{"compound": "C2GeSi7", "space_group": "Imm2, No. 44", "method": "DFT (PBEsol)", "remark": "without LO-TO splitting", "top zone-centre optical mode [cm-1]": 615}
{"compound": "NbSbZr", "space_group": "I4/mmm, No. 139", "system": "-1% (100) biaxial strain", "method": "PBEsol+DMFT", "calculated band-gap energy [eV]": 0.0}
{"compound": "KNbS3", "space_group": "R-3", "method": "MACE-MPA-0 (machine-learned potential)", "heat of formation [eV atom⁻¹]": -1.0}
{"compound": "YAlWS6", "space_group": "P312", "method": "DFT (PBEsol)", "V/N [Å³ per atom]": 21}
{"compound": "Ti2RuPtGa2", "space_group": "P-6m2", "method": "r2SCAN meta-GGA", "bulk resistivity at room temperature [μΩ-cm]": 32}
{"compound": "AgO2Sc", "space_group": "P6_3/mmc, No. 194", "system": "at p = 4 GPa", "method": "r2SCAN meta-GGA", "calculated minimum direct band gap [eV]": 3.183}
{"compound": "Al2Ga3P5", "space_group": "Imm2, No. 44", "method": "HSE06 hybrid DFT", "calculated band-gap energy [eV]": 2.3}
{"compound": "ZrV2C2", "space_group": "R-3m", "system": "on the lattice of TaV2C2", "method": "PBEsol+DMFT", "largest long-lived d-shell local moment in the paramagnetic state [Bohr magnetons]": 0.109, "highest instantaneous on-site magnetic moment of the d electrons [Bohr magnetons]": 1.734, "ratio of the quasiparticle effective mass to the band mass": 1.169}
{"compound": "Ga7Zr", "space_group": "Fm-3m, No. 225", "method": "DFT (PBEsol)", "remark": "without LO-TO splitting", "top zone-centre optical mode [cm-1]": 216}
{"compound": "CdMgSSe", "space_group": "P3m1, No. 156", "system": "at p = 2 GPa", "method": "r2SCAN meta-GGA", "V/N [Å³ per atom]": 25}
{"compound": "Cu2GaInTe4", "space_group": "I-4, No. 82", "system": "+1.5% (110) biaxial strain", "method": "MACE-MPA-0 (machine-learned potential)", "remark": "without LO-TO splitting", "top zone-centre optical mode [cm-1]": 175}
{"compound": "HfNbO4", "space_group": "I-4m2, No. 119", "method": "HSE03", "density of states within about 0.2 eV of the Fermi energy [states/eV per atom]": 0.577}
{"compound": "CuNiZn2", "space_group": "P4/mmm, No. 123", "method": "PET-OMat-S (machine-learned potential)", "V/N [Å³ per atom]": 12}
{"compound": "Sr4Se3S", "space_group": "Pm-3m", "method": "HSE06 hybrid DFT", "calculated band-gap energy [eV]": 3.2}
{"compound": "CTi3", "space_group": "Cmcm, No. 63", "method": "r2SCAN meta-GGA", "V/N [Å³ per atom]": 13}
{"compound": "YHBr2", "space_group": "P63/mmc", "system": "+2.4% biaxial strain in the (0001) plane, other dimensions held", "method": "HSE06+D3", "lowest zone-center optical phonon frequency (negative if imaginary) [cm-1]": 11.03}
{"compound": "Ba2O6RuSc", "space_group": "R-3m, No. 166", "system": "keeping the Ba2LaRuO6 lattice", "method": "DFT (PBEsol)", "remark": "without LO-TO splitting", "top zone-centre optical mode [cm-1]": 598}
{"compound": "LaRuIrB2", "space_group": "I-4m2", "method": "r²SCAN+rVV10", "heat of formation [eV atom⁻¹]": -0.7}
{"compound": "CaSSeY", "space_group": "R3m, No. 160", "system": "+3.6% [0001]/[1-100] shear strain", "method": "DFT (PBEsol)", "density of states within about 0.2 eV of the Fermi energy [states/eV per atom]": 0.344, "mean carrier speed at the Fermi energy [10⁵ m/s]": 6.329, "strain-induced change in total energy [meV per atom]": 5.937, "shear stress σs [GPa]": 2.381}
{"compound": "LaMo2O12Y5", "space_group": "P1, No. 1", "method": "DFT (PBEsol)", "calculated band-gap energy [eV]": 0.6}
{"compound": "CN4Si2", "space_group": "Aea2, No. 41", "system": "+0.5% (001) biaxial strain", "method": "r²SCAN+D4", "V/N [Å³ per atom]": 13}
{"compound": "CScSeY", "space_group": "P-3m1, No. 164", "method": "DFT-LDA", "density of states within about 0.2 eV of the Fermi energy [states/eV per atom]": 0.096}
{"compound": "Ca4I2STe", "space_group": "P2/m, No. 10", "method": "optPBE-vdW", "density of states within about 0.4 eV of the Fermi energy [states/eV per atom]": 0.511}
{"compound": "HfMgSc2", "space_group": "P4/mmm, No. 123", "method": "r2SCAN meta-GGA", "density of states within about 0.2 eV of the Fermi energy [states/eV per atom]": 0.917, "mean carrier speed at the Fermi energy [10⁵ m/s]": 2.472}
{"compound": "Al4SrZn3", "space_group": "P4/mmm, No. 123", "method": "DFT (PBEsol)", "lowest zone-center optical phonon frequency (negative if imaginary) [cm-1]": 89.85, "e-ph resistivity at room temperature (I ∥ ab) [μΩ-cm]": 7.424, "phonon-limited resistivity along the c axis at room temperature [μΩ-cm]": 24.08, "electron-phonon coupling strength λ": 0.284, "electronic mean free path at room temperature [nm]": 15.96}
{"compound": "TiPd2", "space_group": "I4/mmm", "system": "-1% uniaxial strain along [001]", "method": "LDA+SOC", "density of states within about 0.2 eV of the Fermi energy [states/eV per atom]": 0.724, "mean carrier speed at the Fermi energy [10⁵ m/s]": 3.083}
{"compound": "NbS", "space_group": "Cm, No. 8", "method": "r2SCAN meta-GGA", "density of states within about 0.2 eV of the Fermi energy [states/eV per atom]": 0.249, "mean carrier speed at the Fermi energy [10⁵ m/s]": 2.331}
{"compound": "NiAgCu3Al2", "space_group": "Cm", "method": "WC", "density of states within about 0.4 eV of the Fermi energy [states/eV per atom]": 0.318}
{"compound": "Cd2HgMg3Te6", "space_group": "P3m1, No. 156", "method": "PET-MAD-S 1.6 (machine-learned potential)", "lowest zone-center optical phonon frequency (negative if imaginary) [cm-1]": 18.78, "average lattice thermal conductivity at room temperature [W/mK]": 2.730, "phonon thermal conductivity κph in the plane normal to c at room temperature [W/mK]": 3.102, "c-axis component of the lattice thermal conductivity tensor at room temperature [W/mK]": 1.986, "average lattice thermal conductivity of the isotopically pure crystal at room temperature [W/mK]": 2.786}
{"compound": "LiNbO3-type MgO3Ti", "system": "ε = +2% along [11-20], all other strain components zero", "method": "HSE06+BSE", "ground-state direct-exciton binding energy [eV]": 0.919, "lowest bright exciton energy [eV]": 4.384, "n at 589 nm including e–h interaction": 2.297, "experimental value": "unstrained MgO3Ti (geikielite (hexagonal), R-3): refractive index 2.19 (mean index)"}
{"compound": "CdK2S4Sn", "space_group": "I-42m, No. 121", "system": "+1.5% (110) biaxial strain, out-of-plane dimension fixed", "method": "r2SCAN meta-GGA", "lowest zone-center optical phonon frequency (negative if imaginary) [cm-1]": 63.22, "average electronic part of the relative permittivity": 4.410, "long-wavelength index of refraction (isotropic average)": 2.100}
{"compound": "YCuS2", "space_group": "P2/m", "method": "DFT (PBEsol)", "remark": "without LO-TO splitting", "top zone-centre optical mode [cm-1]": 337}